DFT results

formula  space group  case  method  remark  result
Ge  Fd-3m  interstitial He at the 90° Shockley partial, Burgers vector 1/6⟨112⟩, line along ⟨110⟩, glide plane (111), core structure: glide set, with the single-period reconstruction, one defect per 16.1 Å of line  HSE06 on r2SCAN geometries  the same calculation in r2SCAN missed its lab check in Si; the clean core has a lower form, which was corrected for; an electronic state is unsure  dislocation binding energy of the defect with charge 0, positive if attractive 0.32 eV
niobium (Nb)  Im-3m, #229  substitutional In on the Nb site at the 1/2⟨111⟩ screw dislocation, b = 1/2⟨111⟩, ξ ∥ ⟨111⟩, defect repeated periodically every 8.5 Å along the line  r2SCAN on PBEsol geometries  this method missed its lab check in other metals; only the best place tried, as it's hardly bound or is repelled  defect–dislocation interaction energy, with attraction counted as positive -0.09 eV
ZnTe  F-43m  Cl on Te's site at the Te core of the 30° Shockley partial, Burgers vector 1/6⟨112⟩, line along ⟨110⟩, glide plane (111), lowest core structure found, one defect per 17.3 Å of line  r2SCAN  this method missed its lab check in Si; includes the potential of a charged line, which depends on the cell  dislocation binding energy of the defect with charge +1, positive if attractive 1.32 eV
gallium antimonide (GaSb)  F-43m, #216  V_Ga at the Sb core of the 90° Shockley partial dislocation, Burgers vector 1/6⟨112⟩, line along ⟨110⟩, glide plane (111), core structure: glide set, with the double-period reconstruction, one defect per 17.3 Å of line  dielectric-dependent r2SCAN hybrid on r2SCAN geometries  the same calculation in r2SCAN missed its lab check in Si; includes the potential of a charged line, which depends on the cell; an electronic state is unsure  dislocation binding energy of the defect with charge -3, positive if attractive 1.60 eV
silicon carbide (SiC)  F-43m, #216  Si-site Mg at the 30° C-core Shockley partial, Burgers vector 1/6⟨112⟩, line along ⟨110⟩, glide plane (111), core structure: glide set, with its core atoms paired along the line, one defect per 12.3 Å of line  r2SCAN  this method missed its lab check in Si  defect–dislocation binding energy at E_F = E_V + 0.49 eV, positive for attraction 1.55 eV; defect–dislocation binding energy at E_F = E_V + 1.72 eV, positive for attraction 0.91 eV
Si  Fd-3m  Cr on Si's site at the 90° Shockley partial, Burgers vector 1/6⟨112⟩, line along ⟨110⟩, glide plane (111), core structure: glide set, with the double-period reconstruction, one defect per 15.4 Å of line  dielectric-dependent r2SCAN hybrid on r2SCAN geometries  the same calculation in r2SCAN missed its lab check  segregation energy from the bulk (charge state 0) to the dislocation core (charge state -1), Fermi level at mid-gap, sign chosen so that positive means attraction 0.78 eV
AlSb  F-43m  Ga on Al's site at the Al core of the 90° Shockley partial, Burgers vector 1/6⟨112⟩, line along ⟨110⟩, glide plane (111), core structure: glide set, with the double-period reconstruction, one defect per 17.5 Å of line  r2SCAN  this method missed its lab check in Si  defect–dislocation binding energy at E_F = E_V + 0.31 eV, positive for attraction 0.23 eV; defect–dislocation binding energy at E_F = E_V + 0.85 eV, positive for attraction 0.23 eV
BN  F-43m  Ga on B's site at the perfect screw dislocation, Burgers vector 1/2⟨110⟩, line along ⟨110⟩, lowest core structure found, one defect per 10.2 Å of line  dielectric-dependent r2SCAN hybrid on r2SCAN geometries  the same calculation in r2SCAN missed its lab check in Si  dislocation binding energy of the defect with charge 0, positive if attractive 1.07 eV
gallium arsenide (GaAs)  F-43m, #216  Ga-site Sn at the 90° As-core Shockley partial, Burgers vector 1/6⟨112⟩, line along ⟨110⟩, glide plane (111), core structure: glide set, with the double-period reconstruction, one defect per 16.0 Å of line  HSE06 on r2SCAN geometries  the same calculation in r2SCAN missed its lab check in Si; includes the potential of a charged line, which depends on the cell  defect–dislocation binding energy at E_F = E_V + 0.25 eV, positive for attraction -0.12 eV; defect–dislocation binding energy at E_F = E_V + 1.11 eV, positive for attraction 1.39 eV
boron arsenide (BAs)  F-43m, #216  B-site Au at the 90° As-core Shockley partial, Burgers vector 1/6⟨112⟩, line along ⟨110⟩, glide plane (111), core structure: glide set, with the double-period reconstruction, one defect per 13.5 Å of line  dielectric-dependent r2SCAN hybrid on r2SCAN geometries  the same calculation in r2SCAN missed its lab check in Si; the core shifts or is rebuilt, so it depends on the defects' spacing; includes the potential of a charged line, which depends on the cell  E_bind to the dislocation, positive when bound, E_F at 46% of E_g from the valence band maximum, q_core = -2 and q_bulk = -1 3.56 eV
GaN  P63mc  interstitial Na at the threading edge (a-type) dislocation, Burgers vector 1/3⟨11-20⟩, line along [0001], glide plane (1-100), core structure: 8 ring, one defect per 10.4 Å of line  dielectric-dependent r2SCAN hybrid on r2SCAN geometries  the same calculation in r2SCAN missed its lab check in Si; the clean core has a lower form, which was corrected for; the core shifts or is rebuilt, so it depends on the defects' spacing  dislocation binding energy of the defect with charge +1, positive if attractive 3.93 eV
indium phosphide (InP)  F-43m, #216  Cd substituting for In at the In core of a 30° Shockley partial, Burgers vector 1/6⟨112⟩, line along ⟨110⟩, glide plane (111), core structure: glide set, with its core atoms paired along the line, one defect per 16.7 Å of line  r2SCAN  this method missed its lab check in Si; includes the potential of a charged line, which depends on the cell  defect–dislocation binding energy at E_F = E_V + 0.56 eV, positive for attraction 0.87 eV; defect–dislocation binding energy at E_F = E_V + 1.01 eV, positive for attraction 0.02 eV
aluminum nitride (AlN)  P63mc, #186  N-site H at a c-type TSD, b = [0001], line direction [0001], lowest-energy core found, one defect every 10.0 Å along the line  HSE06 on r2SCAN geometries  the same calculation in r2SCAN missed its lab check in Si  defect–dislocation binding energy at E_F = E_V + 1.8 eV, positive for attraction 3.60 eV; defect–dislocation binding energy at E_F = E_V + 3.94 eV, positive for attraction 5.24 eV
Ta  Im-3m  Y on Ta's site at the 1/2⟨111⟩ screw dislocation, Burgers vector 1/2⟨111⟩, line along ⟨111⟩, one defect per 8.5 Å of line  r2SCAN on PBEsol geometries  this method missed its lab check  defect–dislocation interaction energy, with attraction counted as positive 0.39 eV
AlAs  F-43m  Si on Al's site at the Al core of the 30° Shockley partial, Burgers vector 1/6⟨112⟩, line along ⟨110⟩, glide plane (111), core structure: glide set, with its core atoms paired along the line, one defect per 16.1 Å of line  HSE06 on r2SCAN geometries  the same calculation in r2SCAN missed its lab check in Si; includes the potential of a charged line, which depends on the cell  defect–dislocation binding energy at E_F = E_V + 0.86 eV, positive for attraction 1.07 eV; defect–dislocation binding energy at E_F = E_V + 1.83 eV, positive for attraction 1.07 eV
zinc sulfide (ZnS)  F-43m, #216  S_Zn at the perfect screw dislocation, Burgers vector 1/2⟨110⟩, line along ⟨110⟩, core structure: shuffle set, in the middle of a six-membered ring, one defect per 15.2 Å of line  dielectric-dependent r2SCAN hybrid on r2SCAN geometries  the same calculation in r2SCAN missed its lab check in Si; the core shifts or is rebuilt, so it depends on the defects' spacing  segregation energy from the bulk (charge state 0) to the dislocation core (charge state -2), Fermi level at mid-gap, sign chosen so that positive means attraction 2.45 eV